First-principles data

With r2SCAN+rVV10, we obtain for a-Ta₁₈.₆Bi₆.₁Ti₅.₁Ba₂.₂O₆₈ (remark: a learned potential made the glass) a vibrational specific heat (harmonic, T = 500 K) of 0.353 J/(g K) and a vibrational specific heat (harmonic, T = 600 K) of 0.365 J/(g K).

Calculations on a-Hf₁₈.₇Si₈.₃Sr₃.₈Zr₃.₈O₆₅.₄ with r2SCAN+rVV10 (remark: a learned potential made the glass) yield a vibrational specific heat (harmonic, T = 500 K) of 0.409 J/(g K) and a vibrational specific heat (harmonic, T = 600 K) of 0.426 J/(g K).

Calculations on a-Te₂₂.₂O₆₆.₇Li₂.₈Nb₈.₃ with r2SCAN+rVV10 (remark: a learned potential made the glass) yield a vibrational specific heat (harmonic, T = 100 K) of 0.191 J/(g K), a vibrational specific heat (harmonic, T = 150 K) of 0.271 J/(g K), a vibrational specific heat (harmonic, T = 200 K) of 0.331 J/(g K), a vibrational specific heat (harmonic, T = 250 K) of 0.375 J/(g K), a vibrational specific heat (harmonic, T = 300 K) of 0.408 J/(g K) and a vibrational specific heat (harmonic, T = 400 K) of 0.451 J/(g K).

Calculations on amorphous Sn64Ga36 oxide with r2SCAN+rVV10 (remark: a learned potential made the glass) yield a vibrational specific heat (harmonic, T = 500 K) of 0.479 J/(g K) and a vibrational specific heat (harmonic, T = 600 K) of 0.496 J/(g K).

Calculations on amorphous antimony-selenium-sulfur (15 at.% Sb, 51 at.% Se and 34 at.% S) with r2SCAN+rVV10 (remark: a learned potential made the glass) yield a vibrational specific heat (harmonic, T = 100 K) of 0.241 J/(g K), a vibrational specific heat (harmonic, T = 150 K) of 0.288 J/(g K), a vibrational specific heat (harmonic, T = 200 K) of 0.313 J/(g K), a vibrational specific heat (harmonic, T = 250 K) of 0.327 J/(g K), a vibrational specific heat (harmonic, T = 300 K) of 0.336 J/(g K) and a vibrational specific heat (harmonic, T = 400 K) of 0.345 J/(g K).

With r2SCAN+rVV10, we obtain for amorphous Si71Zr23P6 oxide (remark: a learned potential made the glass; the cells have voids) a vibrational specific heat (harmonic, T = 500 K) of 0.806 J/(g K) and a vibrational specific heat (harmonic, T = 600 K) of 0.854 J/(g K).

Calculations on a-SiB₀.₆₃₉ (density 2.450 g/cm³) with r2SCAN+rVV10 (remark: a learned potential made the glass) yield a vibrational specific heat (harmonic, T = 100 K) of 0.275 J/(g K), a vibrational specific heat (harmonic, T = 150 K) of 0.461 J/(g K), a vibrational specific heat (harmonic, T = 200 K) of 0.613 J/(g K), a vibrational specific heat (harmonic, T = 250 K) of 0.731 J/(g K), a vibrational specific heat (harmonic, T = 300 K) of 0.820 J/(g K) and a vibrational specific heat (harmonic, T = 400 K) of 0.938 J/(g K).

Calculations on amorphous Ta72Hf15Zr13 oxide with r2SCAN+rVV10 (remark: a learned potential made the glass) yield a vibrational specific heat (harmonic, T = 100 K) of 0.130 J/(g K), a vibrational specific heat (harmonic, T = 150 K) of 0.191 J/(g K), a vibrational specific heat (harmonic, T = 200 K) of 0.238 J/(g K), a vibrational specific heat (harmonic, T = 250 K) of 0.274 J/(g K), a vibrational specific heat (harmonic, T = 300 K) of 0.301 J/(g K) and a vibrational specific heat (harmonic, T = 400 K) of 0.337 J/(g K).

With r2SCAN+rVV10, we obtain for a-HZO (Zr:Hf = 83:17) (remark: a learned potential made the glass) a vibrational specific heat (harmonic, T = 100 K) of 0.159 J/(g K), a vibrational specific heat (harmonic, T = 150 K) of 0.250 J/(g K), a vibrational specific heat (harmonic, T = 200 K) of 0.322 J/(g K), a vibrational specific heat (harmonic, T = 250 K) of 0.374 J/(g K), a vibrational specific heat (harmonic, T = 300 K) of 0.412 J/(g K) and a vibrational specific heat (harmonic, T = 400 K) of 0.459 J/(g K).

With r2SCAN+rVV10, we obtain for amorphous Ge32Se43S25 (remark: a learned potential made the glass) a vibrational specific heat (harmonic, T = 100 K) of 0.229 J/(g K), a vibrational specific heat (harmonic, T = 150 K) of 0.287 J/(g K), a vibrational specific heat (harmonic, T = 200 K) of 0.320 J/(g K), a vibrational specific heat (harmonic, T = 250 K) of 0.339 J/(g K), a vibrational specific heat (harmonic, T = 300 K) of 0.351 J/(g K) and a vibrational specific heat (harmonic, T = 400 K) of 0.364 J/(g K).

Calculations on amorphous germanium-antimony-selenium (6 at.% Ge, 34 at.% Sb and 60 at.% Se) with r2SCAN+rVV10 (remark: a learned potential made the glass) yield a vibrational specific heat (harmonic, T = 100 K) of 0.201 J/(g K), a vibrational specific heat (harmonic, T = 150 K) of 0.232 J/(g K), a vibrational specific heat (harmonic, T = 200 K) of 0.246 J/(g K), a vibrational specific heat (harmonic, T = 250 K) of 0.254 J/(g K), a vibrational specific heat (harmonic, T = 300 K) of 0.258 J/(g K) and a vibrational specific heat (harmonic, T = 400 K) of 0.262 J/(g K).

Calculations on amorphous germanium-arsenic-selenium (19 at.% Ge, 17 at.% As and 64 at.% Se) with r2SCAN+rVV10 (remark: a learned potential made the glass) yield a vibrational specific heat (harmonic, T = 100 K) of 0.219 J/(g K), a vibrational specific heat (harmonic, T = 150 K) of 0.264 J/(g K), a vibrational specific heat (harmonic, T = 200 K) of 0.286 J/(g K), a vibrational specific heat (harmonic, T = 250 K) of 0.298 J/(g K), a vibrational specific heat (harmonic, T = 300 K) of 0.306 J/(g K) and a vibrational specific heat (harmonic, T = 400 K) of 0.313 J/(g K).